Calculated properties

BeZn2Te2Se (No. 8) was studied in DFT-HSE06, where its volume equals 24.8 Å³ per atom.